Simulation summary

| Formula | System | Method | Remark | Result |
|---|---|---|---|---|
| substrate-free Hf₀.₅Zr₀.₅O₂ film 8 cation layers thick, cut parallel to the (101) plane of the monoclinic P21/c crystal | alternating Hf and Zr planes, 2 H₂O adsorbed per 41 Å² cell on each surface | one-shot HSE06 on r²SCAN+rVV10 orbitals and geometries | not checked against measurements | energy measured from the monoclinic (P21/c) bulk and a reservoir of free H₂O at 0 K 100.0 meV per cation |
| Pmn21-HfO₂ (polar orthorhombic) as a freestanding (100) slab 8 cation layers thick | indexed in a 3.4 × 5.1 × 3.8 Å basis, double-sided H₂O adsorption, 3 per side per 39 Å² cell | one-shot HSE06 on r²SCAN+rVV10 orbitals and geometries | not checked against measurements | energy measured from the monoclinic (P21/c) bulk and a reservoir of free H₂O at 0 K 125.2 meV per cation; E_rel of the parent crystal (reference: bulk monoclinic P21/c) 136.2 meV per cation |